## Ca2VO3 [C2/m], Zr_V defect, on 1 of 8 sublattice sites
DFT-HSE06 results
computed largest spacing between adjacent energy levels near the Fermi level: 1.128 eV
computed highest occupied to lowest unoccupied eigenvalue gap: 0.955 eV
total spin magnetic moment of the cell: 1 Bohr magnetons
largest atomic spin magnetic moment: 2.399 Bohr magnetons

## MgPbSe2 [R3m]
optB88-vdW results
computed largest spacing between adjacent energy levels near the Fermi level: 0.608 eV
computed highest occupied to lowest unoccupied eigenvalue gap: 0.608 eV

## Ba2SrCaTe4 [P2/m], As substituting for Te (next to 3 Ba, 2 Ca and 1 Sr), 6.25% As
MN15 results
computed largest spacing between adjacent energy levels near the Fermi level: 1.348 eV
computed highest occupied to lowest unoccupied eigenvalue gap: 0.000 eV
total spin magnetic moment of the cell: 1 Bohr magnetons
largest atomic spin magnetic moment: 0.391 Bohr magnetons

## ζ-Nb2O5
DFT-HSE06 results
computed largest spacing between adjacent energy levels near the Fermi level: 4.110 eV
computed highest occupied to lowest unoccupied eigenvalue gap: 4.110 eV
measured: Nb2O5 (phase not stated): band gap 3.48 eV

## Ba2GeO4 [P21/m], neutral Ba vacancy (6-fold site), 28-atom cell
DFT-HSE06 results
computed largest spacing between adjacent energy levels near the Fermi level: 5.130 eV
computed highest occupied to lowest unoccupied eigenvalue gap: 5.130 eV

## Mg3In2SnO8 [Cm], neutral Mg vacancy (site 1 of 3), 28-atom cell
PBE0 results
computed largest spacing between adjacent energy levels near the Fermi level: 2.650 eV
computed highest occupied to lowest unoccupied eigenvalue gap: 2.650 eV
total spin magnetic moment of the cell: 2 Bohr magnetons
largest atomic spin magnetic moment: 0.836 Bohr magnetons

## KTlTe5 [Cm]
DFT-HSE06 results
computed largest spacing between adjacent energy levels near the Fermi level: 0.640 eV
computed highest occupied to lowest unoccupied eigenvalue gap: 0.640 eV

## ordered Cd0.5Zn0.5O [P-4m2]
LC-ωPBE results
computed largest spacing between adjacent energy levels near the Fermi level: 6.644 eV
computed highest occupied to lowest unoccupied eigenvalue gap: 6.644 eV